First-principles data

- MgCdTeSe (space group R3m, No. 160), element: Mg: DFT (r2SCAN) mean screening shift of Mg 2p3/2 1.21 eV